Crystal; System; Method; Remark; Reactant adsorption energy (negative if bound) [eV]; ΔE (separated reactants → product) [eV]
Si0.5Ge0.5(100)-(2×1), with one H on each dimer atom; "etch step (*Si)2Si(OH)2 + H2O(g) → (*Si)Si(OH)3 + *SiH (H2O breaking the Si-Si back bond; once the site has reacted with 1 H2O), at the Si that starts bonded to O at 1.64, O at 1.65, Si at 2.36 and Si at 2.36 Å, whose 2.36 Å bond breaks, 1.22 nm² cell"; rev-vdW-DF2//r2SCAN+rVV10; "not checked against measurements; one random arrangement of the alloy"; -0.49; -0.80